With EAM (force field), we obtain for AlPt2 [#139] (remark: doubtful: it relaxed to a cell whose proportions differ from the given one's by over 8%) a C44 of 60.56 GPa, an isotropic Poisson ratio (VRH) of 0.377, a polycrystalline longitudinal elastic wave velocity v_l of 4.191 km/s, a shear sound speed (polycrystalline) of 1.864 km/s and a θ_D from the mean sound velocity of 253.1 K.
With MACE-MPA-0 (machine-learned potential), we obtain for RhTa6Sb [#200] (1 + 1 superlattice) a θ_D from the mean sound velocity of 296.7 K.
With GGA-PBEsol, we obtain for Al2Pd4CaSr [#25] (1 + 1 superlattice) a D(E) averaged from about 0.4 eV below to about 0.4 eV above E_F of 0.381 states/eV per atom.
Calculations on TaPd [P4/nmm] with GGA-PBEsol yield an E_form of -0.38 eV atom⁻¹.